Q: What does DFT (PBEsol) give for the band of the antisymmetric N-H stretch of hydrogen-bonded NH2 bonded to Si (one mode per cell) at the reacting site after the step N-H* + Hf(NEtMe)4 → N-Hf(NEtMe)3* + HNEtMe on low-cristobalite SiO<sub>2</sub>(101) (NH<sub>2</sub> coverage: 4.9 nm⁻²) (supercell cross-section 1.6 nm²) (remark: one of several forms of this termination; the product may have lower forms)?
A: The bond length averaged over the stretching bonds is 1.029 Å.

Task: estimate the r2SCAN+rVV10 result for the band of the antisymmetric Ge-H stretch of GeH2 bonded to Ge and Si (one mode per cell) at the reacting site after the step Ge2H6(g) → Ge2H5* + H* (at neighbouring atoms of two dimers in one row (bare Si and bare Si)) on clean Si(001)-2×1 (2.4 nm² cell) (remark: the product may have lower forms).
Answer: bond length averaged over the stretching bonds 1.528 Å and bond-parallel Cartesian force constant k<sub>∥</sub> between the two bonded atoms 16.0 eV/Å²